Calculated properties

Cs2GeSe3 (C2/m)
functional: r2SCAN+rVV10
orientation-averaged dn/dp: 62.09 10⁻³ per GPa
largest stress-optical coefficient: 46.2 per TPa
maximum acousto-optic figure of merit M2 for longitudinal waves: 138.73 10⁻¹⁵ s³/kg
largest Brillouin scattering figure of merit n⁷p²/ρv: 1195.2 10⁻⁹ m² s/kg